{"compound": "amorphous indium zinc oxide with an atomic In:Zn ratio of 5:1", "system": "Zn atom (bonded to 4 O; to 5 O without the defect; 2.81 Å from the defect) at an O vacancy holding two H (charge +2; as one H on metal and a hydroxyl; the missing O was bonded to 3 In; nearest metals In at 2.0 Å, In at 2.3 Å, In at 2.7 Å, Zn at 2.8 Å and In at 3.5 Å)", "method": "LAK on r²SCAN geometries", "remark": "such values missed their lab check; a learned potential made the glass", "electric quadrupole interaction constant C_Q(⁶⁷Zn) [MHz]": 17.5}
{"compound": "amorphous gallium zinc oxide with an atomic Ga:Zn ratio of 1:5", "system": "Zn atom (bonded to 4 O; 1.80 Å from the defect) at an O vacancy (charge +2; the missing O was bonded to 1 Ga and 3 Zn; nearest metals Zn at 1.8 Å, Zn at 2.1 Å, Zn at 2.3 Å, Ga at 2.5 Å and Zn at 3.2 Å)", "method": "LAK on r²SCAN geometries", "remark": "such values missed their lab check; a learned potential made the glass", "electric quadrupole interaction constant C_Q(⁶⁷Zn) [MHz]": 19.2}
{"compound": "amorphous indium zinc oxide with an atomic In:Zn ratio of 1:1", "system": "Zn atom (neighbours O at 1.90, 1.92 and 2.01 Å; H at 1.66 Å; nearest metal Zn at 2.98 Å; 1.66 Å from the defect) at an O vacancy holding two H (charge +2; as one H on metal and a hydroxyl; the missing O was bonded to 3 In and 1 Zn; nearest metals Zn at 1.8 Å, In at 2.2 Å, In at 2.3 Å, In at 2.8 Å and In at 3.0 Å)", "method": "HSE06 on r²SCAN geometries", "remark": "such values missed their lab check; a learned potential made the glass; the sign means little, as η is near 1", "electric quadrupole interaction constant C_Q(⁶⁷Zn) [MHz]": 17.6, "EFG asymmetry parameter η": 0.95}
{"compound": "amorphous gallium zinc oxide with an atomic Ga:Zn ratio of 2:1", "system": "Zn atom (with a share of the trapped electrons; neighbours O at 1.99, 2.02 and 2.26 Å; nearest metal Ga at 2.41 Å; 2.09 Å from the defect) at an O vacancy (charge 0; the missing O was bonded to 2 Ga and 2 Zn; nearest metals Zn at 2.1 Å, Ga at 2.2 Å, Ga at 2.2 Å, Zn at 2.3 Å and Ga at 3.5 Å)", "method": "HSE06 on r²SCAN geometries", "remark": "such values missed their lab check; a learned potential made the glass", "electric quadrupole interaction constant C_Q(⁶⁷Zn) [MHz]": 23.3, "EFG asymmetry parameter η": 0.31}